DFT results

According to HSE06, a sheet of CrOF has a maximum site-projected spin moment of 2.901 Bohr magnetons. According to PBE, a 2D sheet of WV2MoO10 (in-plane strain: +1%, biaxial) has a maximum site-projected spin moment of 0.891 Bohr magnetons, a strain energy of 0.241 meV/atom and a mean in-plane 2D stress (positive = tensile) of 0.251 N/m. In the lab, Sr2MnO4 (I4/mmm) shows an ordered moment of 2.42 μB (K2NiF4 type, for Mn, along c, neutron diffraction). According to r2SCAN+rVV10, K2NiF4-type Sr2MnO4 has a maximum site-projected spin moment of 2.759 Bohr magnetons. At the mBJ level, K3CrF6 (space group Fm-3m) shows a maximum site-projected spin moment of 2.748 Bohr magnetons. According to PBE+U, In4Fe2O9 (space group Pbam) has a maximum site-projected spin moment of 4.260 Bohr magnetons. According to PBE+U, NaCr11O17 (space group R3m) has a maximum site-projected spin moment of 3.580 Bohr magnetons. At the r2SCAN level, K3MnF5 (space group P4/mbm) shows a maximum site-projected spin moment of 4.520 Bohr magnetons. At the r2SCAN level, Ni6ZnO8 (space group P-1) shows a maximum site-projected spin moment of 0.690 Bohr magnetons. At the PBE level, Nb4V2Si5 (space group Ibam) shows a maximum site-projected spin moment of 0.000 Bohr magnetons. At the PBEsol level, MnBiS2Cl (space group C2/m) shows a maximum site-projected spin moment of 4.252 Bohr magnetons. According to HSE03, Bi2RuFeO6 (space group R3) (sheared by +6.75% between the [1-100] and [0001] axes) (remark: doubtful) has a maximum site-projected spin moment of 4.119 Bohr magnetons. At the r2SCAN level, FeV3O6F2 (space group Amm2) shows a maximum site-projected spin moment of 4.120 Bohr magnetons. According to PBEsol+U, MgCo7O8 (space group P3m1) (remark: not the ground state) has a maximum site-projected spin moment of 2.744 Bohr magnetons. At the PBE+U level, Li5CoF8 (space group R-3m) shows a maximum site-projected spin moment of 3.260 Bohr magnetons. According to r2SCAN, AgCuV2O6 (space group Cmcm) has a maximum site-projected spin moment of 0.520 Bohr magnetons. According to PBE, Nb6V4Pt5 (space group P4_2/mnm) has a maximum site-projected spin moment of 0.000 Bohr magnetons.